DFT (LDA) run on cubic InN(110) slab, 8.9 Å thick finished: electron affinity χ = 5.16 eV [experiment: InN (P63mc): electron affinity 5.7 eV]
DFT-PBEsol run on WC-type NbN(11-20) slab (P-6m2, no. 187), 5.9 Å thick finished: E_surf = 3.17 J m-2